Simulation summary

Within LC-ωPBE-D3(BJ)/SMD//B3LYP-D4, the aqueous oxidation of the Si-Sb bond of SiH2(OH)-SbH2 (a cluster model of antimony-doped silicon) by peracetic acid (reactants plus 3 explicit H2O, etchant conc. 1 M, multistep oxidative route) (remark: this method missed its lab check) is found to have a ΔG of the adduct intermediate with respect to the separate reactants at 25 °C of 84.8 kJ/mol and a relative free energy of TS2 with respect to the isolated reactants (Sb-O formation, Si-Sb and O-O bond cleavage, transfer of 2 H, at 25 °C) of 95.9 kJ/mol.